Task: estimate the GGA-PBE result for a sheet of MoNbS4 (-2% biaxial strain in its plane).
Answer: mean nearest-neighbor separation 2.420 Å, distance between the outermost atomic planes 3.171 Å, minimum distance from Nb to its nearest neighbors 2.442 Å and distance from Nb to its farthest first-shell neighbor 2.461 Å

Q: What does GGA-PBEsol give for FeO6Pb2Ta in P4/mmm (+3.6% shear strain between [110] and [001]) (remark: not the ground state)?
A: The mean nearest-neighbor separation is 2.107 Å, the minimum distance from Fe to its nearest neighbors is 1.974 Å and the distance from Fe to its farthest first-shell neighbor is 2.045 Å.

Q: What does GGA-PBEsol give for HgSeTeZn in P3m1 (on the lattice of CdZnSeTe)?
A: The mean nearest-neighbor separation is 2.538 Å and the mean distance between the mercury site and the 4 closest atoms is 2.689 Å.

Q: What does GGA-PBEsol give for LiNbO3 in C2/m (+1% biaxial strain in the (001) plane, other dimensions held)?
A: The mean nearest-neighbor separation is 1.968 Å, the minimum distance from O to its nearest neighbors is 1.946 Å and the distance from O to its farthest first-shell neighbor is 2.103 Å.

Task: estimate the PBE+D3(BJ) result for Mo4SSe6Te in Pm (+4.5% uniaxial strain along [010], other dimensions held).
Answer: mean nearest-neighbor separation 2.512 Å, minimum distance from S to its nearest neighbors 2.396 Å and distance from S to its farthest first-shell neighbor 2.440 Å

Task: estimate the r2SCAN meta-GGA result for AlP in F-43m (on the lattice of AlAs).
Answer: mean nearest-neighbor separation 2.458 Å and mean distance between the phosphorus site and the 4 closest atoms 2.458 Å

Task: estimate the GGA-PBE result for InAl5P6 in Cm (-3% uniaxial strain along [010], other dimensions held).
Answer: mean nearest-neighbor separation 2.369 Å, minimum distance from In to its nearest neighbors 2.497 Å and distance from In to its farthest first-shell neighbor 2.535 Å

Q: What does r2SCAN meta-GGA give for Al6CuRu2 in C2/m (+4.5% shear strain between [010] and [100])?
A: The mean nearest-neighbor separation is 2.532 Å, the minimum distance from Al to its nearest neighbors is 2.506 Å and the distance from Al to its farthest first-shell neighbor is 3.180 Å.

Task: estimate the GGA-PBE result for NiCu2Ti in F-43m (on the lattice of AgCu2Ti).
Answer: mean nearest-neighbor separation 2.669 Å and mean distance between the nickel site and the 8 closest atoms 2.669 Å

Task: estimate the GGA-PBEsol result for tetragonal spinel LiNbO4Zn (+1% biaxial strain in the (100) plane, other dimensions held).
Answer: mean nearest-neighbor separation 1.939 Å, minimum distance from Zn to its nearest neighbors 1.967 Å and distance from Zn to its farthest first-shell neighbor 1.983 Å

Q: What does PBE+D3(BJ) give for SSeV in P3m1 (+1.6% biaxial strain in the (0001) plane, other dimensions held)?
A: The mean nearest-neighbor separation is 2.407 Å, the minimum distance from S to its nearest neighbors is 2.341 Å and the distance from S to its farthest first-shell neighbor is 2.365 Å.

Task: estimate the GGA-PBEsol result for AlB2InP4 in Amm2 (+2% uniaxial strain along [001], other dimensions held).
Answer: mean nearest-neighbor separation 2.146 Å, minimum distance from B to its nearest neighbors 2.034 Å and distance from B to its farthest first-shell neighbor 2.099 Å

Q: What does r2SCAN meta-GGA give for TiSi3O8 in C2/m (on the lattice of GeSi3O8)?
A: The mean nearest-neighbor separation is 1.770 Å and the mean distance between the titanium site and the 6 closest atoms is 1.908 Å.

Task: estimate the r2SCAN+D3(BJ) result for GaNaSeTe in P-6m2 (on the lattice of InGaSeTe).
Answer: mean nearest-neighbor separation 2.624 Å and mean distance between the sodium site and the 4 closest atoms 2.908 Å

Q: What does GGA-PBEsol give for AlF3 in Pm-3m (+3% uniaxial strain along [001], other dimensions held)?
A: The mean nearest-neighbor separation is 1.818 Å, the minimum distance from F to its nearest neighbors is 1.804 Å and the distance from F to its farthest first-shell neighbor is 1.858 Å.

Task: estimate the GGA-PBEsol result for a sheet of Sb2Te3 (+3% biaxial strain in its plane).
Answer: mean nearest-neighbor separation 3.041 Å, distance between the outermost atomic planes 7.122 Å, minimum distance from Sb to its nearest neighbors 3.011 Å and distance from Sb to its farthest first-shell neighbor 3.161 Å